DFT results

## amorphous InGaZnO4 of low density (5.24 g/cm³), O atom (bonded to 1 In, 1 Ga and 1 Zn at 1.87 to 2.10 Å), defect-free, quenched sample 4
HSE06 on r2SCAN geometries results
remark: such values missed their lab check; a learned potential made the glass
oxygen-17 quadrupolar coupling C_Q: 4.48 MHz